Calculated properties

Crystal & Symmetry & Method & Result \\
\hline
Ta$_4$FeCo & I422, No. 97 & MS2 & DOS within ~0.4 eV of E$_F$ 0.979 states/eV per atom \\
Hf$_4$V & C2/m, No. 12 & r²SCAN & DOS within ~0.4 eV of E$_F$ 0.834 states/eV per atom; DOS spin polarization near E$_F$ -10.28 %; highest spin magnetic moment among all atomic sites 2.106 μB \\
MnGaB & C2/m, No. 12 & r2SCAN-L & DOS within ~0.4 eV of E$_F$ 0.388 states/eV per atom \\
TiAg & Pmma, No. 51 & LDA & DOS within ~0.4 eV of E$_F$ 1.303 states/eV per atom; DOS spin polarization near E$_F$ -0.53 % \\